When IrSi$_{2}$ [Cmce] is calculated with r²SCAN, the electron-phonon coupling constant λ is 0.272 and the electrons' mean free path at 300 K is 13.77 nm.
When NbTi2MoB4 [Amm2] (on the lattice of NbW2MoB4) is calculated with r²SCAN, the electron-phonon coupling constant λ is 0.253 and the electrons' mean free path at 300 K is 11.13 nm.
When IrMoTiZr [F$\bar{4}$3m] is calculated with r²SCAN, the electron-phonon coupling constant λ is 0.732 and the electrons' mean free path at 300 K is 5.431 nm.
When CuRuW$_{2}$ [Cmmm] (in the unit cell of W$_{2}$RuPt) is calculated with r²SCAN, the electron-phonon coupling constant λ is 0.566 and the electrons' mean free path at 300 K is 5.889 nm.
When CaYAu2Ga4 [Amm2] is calculated with r²SCAN, the electron-phonon coupling constant λ is 0.261 and the electrons' mean free path at 300 K is 11.97 nm.
When Nb$_{3}$Ru [Pm$\bar{3}$n] is calculated with GGA-PBEsol, the electron-phonon coupling constant λ is 0.552 and the electrons' mean free path at 300 K is 3.941 nm.
We ran GGA-PBEsol on N$_{2}$NbV [Pmm2] (superlattice period 3 + 3) (remark: doubtful) and found that its electron-phonon coupling constant λ is 0.115 and its electrons' mean free path at 300 K is 17.49 nm.
We ran r²SCAN on C15 Be$_{2}$Cu and found that its electron-phonon coupling constant λ is 0.171 and its electrons' mean free path at 300 K is 30.30 nm.
We ran r²SCAN on NaCl-type InP and found that its electron-phonon coupling constant λ is 1.287 and its electrons' mean free path at 300 K is 2.477 nm.
We ran GGA-PBEsol on L12 Ir$_{3}$Ta and found that its electron-phonon coupling constant λ is 0.201 and its electrons' mean free path at 300 K is 19.43 nm.
When BaGaZn [Imm2] (in the unit cell of SrZnGa) is calculated with r²SCAN, the electron-phonon coupling constant λ is 0.927 and the electrons' mean free path at 300 K is 4.339 nm.
When AuSnSb [Pmn21] is calculated with r²SCAN, the electron-phonon coupling constant λ is 0.407 and the electrons' mean free path at 300 K is 9.408 nm.
When AuCa$_{2}$Pd [Fm$\bar{3}$m] is calculated with r²SCAN, the electron-phonon coupling constant λ is 0.349 and the electrons' mean free path at 300 K is 11.55 nm.
We ran r²SCAN on MoNbRhTa [F$\bar{4}$3m] and found that its electron-phonon coupling constant λ is 0.935 and its electrons' mean free path at 300 K is 2.676 nm.
When AgGaZr [C2/m] is calculated with r²SCAN, the electron-phonon coupling constant λ is 0.408 and the electrons' mean free path at 300 K is 4.880 nm.
When AlAu$_{2}$ [Cmc2$_{1}$] is calculated with r²SCAN, the electron-phonon coupling constant λ is 0.486 and the electrons' mean free path at 300 K is 9.650 nm.
When NbW$_{2}$ [Fd$\bar{3}$m] is calculated with r²SCAN (remark: doubtful: two programs disagree under PBEsol), the electron-phonon coupling constant λ is 1.120.
We ran GGA-PBEsol on AlMgSc$_{2}$ [Fm$\bar{3}$m] and found that its electron-phonon coupling constant λ is 0.177 and its electrons' mean free path at 300 K is 8.217 nm.
We ran GGA-PBEsol on LaNi$_{4}$Si [Cmmm] and found that its electron-phonon coupling constant λ is 0.370 and its electrons' mean free path at 300 K is 4.838 nm.
We ran r²SCAN on Ge$_{2}$Ta$_{3}$Zr [Fmm2] and found that its electron-phonon coupling constant λ is 0.448 and its electrons' mean free path at 300 K is 4.026 nm.
When Mo$_{3}$W$_{5}$ [Cmmm] (in the unit cell of Ta$_{3}$W$_{5}$) is calculated with GGA-PBEsol, the electron-phonon coupling constant λ is 0.343 and the electrons' mean free path at 300 K is 13.29 nm.
We ran GGA-PBEsol on AuCu$_{3}$ [Pmm2] and found that its electron-phonon coupling constant λ is 0.190 and its electrons' mean free path at 300 K is 25.64 nm. In the lab, AuCu3 (ordered, Pm-3m) shows an electron–phonon coupling constant of 0.13 (4.2 K, ordered (annealed) alloy, point-contact lambda derived from spectra, point-contact spectroscopy).
When C$_{2}$HfNb [R$\bar{3}$m] (under biaxial strain of +2% in the (11$\bar{2}$0) plane) is calculated with GGA-PBEsol, the electron-phonon coupling constant λ is 0.614 and the electrons' mean free path at 300 K is 5.000 nm.
We ran GGA-PBEsol on CuHfSn [F$\bar{4}$3m] (in the unit cell of HfIrSn) and found that its electron-phonon coupling constant λ is 0.451 and its electrons' mean free path at 300 K is 4.474 nm.
We ran r²SCAN on Cr3Si-type Nb$_{3}$Sb (under biaxial strain of +2.4% in the (110) plane) and found that its electron-phonon coupling constant λ is 0.366 and its electrons' mean free path at 300 K is 4.667 nm. Experiment gives unstrained Nb3Sb (A-15, Pm-3n) an electron–phonon coupling constant of 0.3 (average over Fermi surface, heat capacity).
When HfNZr$_{3}$ [Pm$\bar{3}$m] is calculated with r²SCAN, the electron-phonon coupling constant λ is 0.531 and the electrons' mean free path at 300 K is 3.822 nm.
We ran r²SCAN on TiTaW2 [F-43m] and found that its electron-phonon coupling constant λ is 0.601 and its electrons' mean free path at 300 K is 4.636 nm.
When rock salt CTa is calculated with r²SCAN (remark: doubtful), the electron-phonon coupling constant λ is 0.982 and the electrons' mean free path at 300 K is 3.607 nm. In the lab, CTa (Fm-3m) shows an electron–phonon coupling constant of 0.62.
When B$_{4}$Zr$_{3}$ [Immm] is calculated with r²SCAN, the electron-phonon coupling constant λ is 0.319 and the electrons' mean free path at 300 K is 7.519 nm.
We ran GGA-PBEsol on Ta3Rh5 [Amm2] (on the lattice of Mo3Rh5) and found that its electron-phonon coupling constant λ is 0.606 and its electrons' mean free path at 300 K is 3.772 nm.
We ran r²SCAN on NbNi$_{2}$ [Cmcm] and found that its electron-phonon coupling constant λ is 0.366 and its electrons' mean free path at 300 K is 6.886 nm.
We ran r²SCAN on Al$_{2}$RhRu [Fm$\bar{3}$m] and found that its electron-phonon coupling constant λ is 0.114 and its electrons' mean free path at 300 K is 41.98 nm.